HSE06 run on RbMnSb (P4/nmm) finished: magnetic moment = 0.00 μB per atom
AM05 run on CoPt2 (Immm), spins 90° spiral finished: magnetic moment = 0.00 μB per atom
PBEsol run on Sc2MnVO6 (R3) finished: magnetic moment = 0.60 μB per atom
rev-vdW-DF2 run on Cu₂NCl (P6̄m2, #187) finished: magnetic moment = 0.20 μB per atom
r²SCAN+rVV10 run on Ni₅LiP (P4/mmm, #123), +3% strain applied along the [110] axis finished: magnetic moment = 0.17 μB per atom
r2SCAN run on FePt2Cd (P4/mmm) finished: magnetic moment = 1.00 μB per atom
r2SCAN run on Mg₂MnIBr₅ (Cm, #8), opposite spins on successive (001) layers finished: magnetic moment = 0.00 μB per atom
PBEsol run on Ru3CoAgAl4 (Fmm2) finished: magnetic moment = 0.23 μB per atom
GAM run on CoIrF₆ (P3̄, #147) finished: magnetic moment = 0.38 μB per atom
PBEsol run on MnFe₇B₈ (Cm, #8) finished: magnetic moment = 0.61 μB per atom
PBEsol run on CrZrNbN3 (I4mm) finished: magnetic moment = 0.37 μB per atom
LDA run on VCo2Sn (Fm-3m) finished: magnetic moment = 0.55 μB per atom; vs experimental value: saturation moment per atom 0.3 μB (L2_1)
HSE06 run on Ba₂CuFeO₃S (P4/nmm, #129), -1.2% (100) biaxial strain finished: magnetic moment = 0.62 μB per atom
PBEsol run on MnCoCdSi (P4mm, #99) finished: magnetic moment = 0.62 μB per atom
optB88-vdW run on FeNb2TeS5 (Cm) finished: magnetic moment = 0.24 μB per atom
r2SCAN run on VFe₂Pt₂ (C2/m, #12), uniaxial strain ∥ [010]: +2%, transverse dimensions constant (remark: doubtful) finished: magnetic moment = 0.90 μB per atom
PBEsol+SOC run on VFeCoPt (Pmmm, #47) (remark: doubtful) finished: magnetic moment = 0.44 μB per atom
r2SCAN run on Co₃NiAl₄ (P3m1, #156) finished: magnetic moment = 0.64 μB per atom
r2SCAN run on Mn₃As₂O₈ (P1̄, #2) (remark: not the ground state) finished: magnetic moment = 1.15 μB per atom
MS1 run on MgRuO₄ (I4₁/a, #88) finished: magnetic moment = 0.32 μB per atom
r2SCAN run on Fe₈Pt₆CoPd (P1̄, #2) finished: magnetic moment = 1.87 μB per atom
HSE06 run on Co₂Pt₃Ni₃ (Cm, #8) finished: magnetic moment = 0.96 μB per atom
BEEF-vdW run on Sc₃HfCo₄ (Pmmm, #47), +1.5% biaxial strain in (001), no Poisson relaxation finished: magnetic moment = 0.18 μB per atom
HSE12s run on EuMg₅ (C2/m, #12) finished: magnetic moment = 1.23 μB per atom
LDA run on TaNbRuCo₃ (R3m, #160) (remark: doubtful) finished: magnetic moment = 0.00 μB per atom
r2SCAN run on MnTe (P6₃/mmc, #194) finished: magnetic moment = 0.00 μB per atom
PBEsol run on Fe₄PdMn₄ (I4/mmm, #139) (remark: doubtful) finished: magnetic moment = 0.40 μB per atom
vdW-DF2 run on LuMn₂Ge₂ (I4/mmm, #139) finished: magnetic moment = 0.92 μB per atom
LDA+U run on FeCoAl₄O₈ (F4̄3m, #216), lattice fixed to that of CdCoAl₄O₈ finished: magnetic moment = 0.50 μB per atom
LDA+SOC run on Mn4C (Pm-3m), on the lattice of Mn4N finished: magnetic moment = 1.48 μB per atom
sX-LDA run on Hf₂VSSe₅ (P3m1, #156) finished: magnetic moment = 0.13 μB per atom
BEEF-vdW run on ErZn₅ (P6/mmm, #191) finished: magnetic moment = 0.42 μB per atom